Simulation summary

crystal & case & functional & remark & result \\
\hline
manganese-containing [1-10] symmetric tilt boundary Σ11(113) in bcc molybdenum & substitutional at Mo site, 3.04 solute atoms/nm² & r²SCAN & the functionals differ on the solute's moment & magnetic moment of the Mn solute 2.33 μ_B \\
monoclinic Ga2O3 & Au incorporated on the Ga sublattice, neutral defects on octahedrally coordinated Ga sites at 1×10²⁰ cm⁻³, lattice constants a > c > b & r²SCAN + T-matrix and Boltzmann transport & this method missed its lab check & lattice thermal conductivity along the a axis at 300 K 11.6 W/mK; lattice thermal conductivity along the b axis at 300 K 17.7 W/mK; lattice contribution to the thermal conductivity normal to both the a and b axes at 300 K 14.6 W/mK \\